First-principles data

cubic FeBiO3 (space group Pm-3m, no. 221)
functional: PBE
ρ_calc: 8.961 g/cm3
average nearest-neighbor distance: 2.095 angstrom
a: 3.870 angstrom
mean Fe-site bond distance (CN = 6): 1.935 angstrom
experiment: FeBiO3 (R3c): density = 8.38 g/cm³ (bulk)

In3AlO6 (space group R-3), R3 order with 12% unlike pairs
functional: PBEsol
ρ_calc: 6.628 g/cm3
average nearest-neighbor distance: 2.034 angstrom
a: 5.309 angstrom
lattice parameter c: 28.78 angstrom

rhombohedral Cs2BiPb3 (space group R-3m, no. 166)
functional: r²SCAN
ρ_calc: 7.794 g/cm3
average nearest-neighbor distance: 3.632 angstrom
a: 6.852 angstrom
lattice parameter c: 17.24 angstrom
mean Cs-site bond distance (CN = 16): 4.099 angstrom

tetragonal In2AlNAs2 (space group I-4m2, no. 119)
functional: PBE
ρ_calc: 5.167 g/cm3
average nearest-neighbor distance: 2.370 angstrom
a: 4.001 angstrom
lattice parameter c: 16.88 angstrom
mean N-site bond distance (CN = 4): 2.285 angstrom

rhombohedral TaZrCN (space group R3m, no. 160)
functional: PBEsol
ρ_calc: 10.81 g/cm3
average nearest-neighbor distance: 2.224 angstrom
a: 3.181 angstrom
lattice parameter c: 15.68 angstrom
mean Zr-site bond distance (CN = 6): 2.293 angstrom

monoclinic WMo2HfTe8 (space group Pm, no. 6)
functional: PBE+D3(BJ)
ρ_calc: 8.831 g/cm3
average nearest-neighbor distance: 2.750 angstrom
a: 6.504 angstrom
unit-cell parameter b: 3.472 angstrom
lattice parameter c: 13.15 angstrom
cell angle beta (conventional cell): 94.06 degrees

antifluorite cuprous selenide
functional: PBE
ρ_calc: 6.872 g/cm3
average nearest-neighbor distance: 2.529 angstrom
a: 5.840 angstrom
mean Se-site bond distance (CN = 8): 2.529 angstrom
experiment: density = 6.835 g/cm³ (berzelianite, X-ray), a = 5.761 Å (fluorite type)

rocksalt zirconium mononitride, -3% (001) biaxial strain
functional: PBEsol
ρ_calc: 7.769 g/cm3
average nearest-neighbor distance: 2.209 angstrom
shortest Zr–neighbor distance in the first coordination shell: 2.209 angstrom
longest Zr bond length in the first coordination shell: 2.305 angstrom
ε⊥ (normal to the (001) plane): 1.212 %
experiment: unstrained ZrN (fcc, Fm-3m): density = 7.09 g/cm³